Calculated properties

- VRuRh6Ir (Cmmm): r²SCAN, for the best-conducting or the mean polarisation lowest plasmon resonance energy (max-conductivity or avg. polarization) 9.49 eV
- BSb3N (P-3): r²SCAN, for the best-conducting or the mean polarisation lowest plasmon resonance energy (max-conductivity or avg. polarization) 12.00 eV
- MgZr2N3 (Pnma): r²SCAN, for the best-conducting or the mean polarisation lowest plasmon resonance energy (max-conductivity or avg. polarization) 2.19 eV
- Bi3TiO7 (C2221): r²SCAN, for the best-conducting or the mean polarisation (remark: above a zero of ε1 at 1.07 eV that is too damped to count) lowest plasmon resonance energy (max-conductivity or avg. polarization) 10.78 eV
- MgHf2ZrN4 (P4/mmm): r²SCAN, for the best-conducting or the mean polarisation lowest plasmon resonance energy (max-conductivity or avg. polarization) 2.66 eV
- Sc4TaN5 (I4/m): r²SCAN, for the best-conducting or the mean polarisation lowest plasmon resonance energy (max-conductivity or avg. polarization) 2.14 eV
- Ba2WO4 (I4/mmm): r²SCAN, for the best-conducting or the mean polarisation lowest plasmon resonance energy (max-conductivity or avg. polarization) 0.85 eV
- CaYHf2N4 (Imma): r²SCAN, for the best-conducting or the mean polarisation lowest plasmon resonance energy (max-conductivity or avg. polarization) 1.85 eV